DFT results

Task: estimate the MACE-MPA-0+D3(BJ) (machine-learned potential) result for Nb6AgNaO16 (C2).
Answer: E_form -2.55 eV/atom

Task: estimate the mBEEF result for HfSc3Sb2C2 (P3m1).
Answer: E_form -0.84 eV/atom

Task: estimate the PET-OMat-S (machine-learned potential) result for Ag3CuNi (Cm).
Answer: E_form 0.15 eV/atom

Q: What does DFT-LDA give for CaAuCsTe2 (Cmme)?
A: The E_form is -0.97 eV/atom.

Q: What does r2SCAN meta-GGA give for AlNi2Mo (P4/mmm)?
A: The E_form is -0.31 eV/atom.

Task: estimate the optPBE-vdW result for Zr3As (Pm-3n).
Answer: E_form -0.40 eV/atom

Task: estimate the DFT-LDA result for ZnK4Sb2 (R-3m).
Answer: E_form -0.43 eV/atom

Task: estimate the rev-vdW-DF2 result for GaCa3N (Pm-3m).
Answer: E_form -0.72 eV/atom